DFT results

* alpha-Al2O3 (R-3c), Mg_{Al}–Zn_{Al} pair, charge 0, spin 1, about C1 symmetry, nucleus: Al with 6 O at 1.83 to 2.01 Å, 1.84 Å from the atom with the most spin: r²SCAN on HSE06 geometries aluminum-27 nuclear quadrupole coupling eQV_zz/h 3.00 MHz, integrated spin magnetization in the atom's Voronoi volume -0.006 electrons
* wurtzite AlN (P63mc), Li on Al's site, charge -1, spin 1/2, about C3v symmetry, nucleus: Al with 4 N at 1.85 to 1.91 Å, 4.92 Å from the atom with the most spin, mean of 3 alike: PBEsol on HSE06 geometries aluminum-27 nuclear quadrupole coupling eQV_zz/h -3.74 MHz, integrated spin magnetization in the atom's Voronoi volume 0.004 electrons